Simulation summary

crystal, space group, system, functional, remark, result
barium orthovanadate, R-3m, "Na incorporated on the Ba sublattice (Na(Ba)) (6-fold site), substituted fraction x = 1/6", GGA-PBEsol, -, ΔE_sub 5.8 eV
Ca2 Ir1 Zn6, P-3m1, -, r²SCAN, -, atomic volume 18 Å³ per atom
Hf2 Se8 Ta1 Ti1, C2/m, "Te incorporated on the Se sublattice (Te(Se)) (next to 1 Hf and 2 Ta), substituted fraction x = 1/24", MACE-MPA-0 (machine-learned potential), doubtful: it includes the strain energy of another functional's geometry, ΔE_sub 0.7 eV
Bi1 Sb5 Se9, P31m, -, r2SCAN+D3(BJ), -, atomic volume 28 Å³ per atom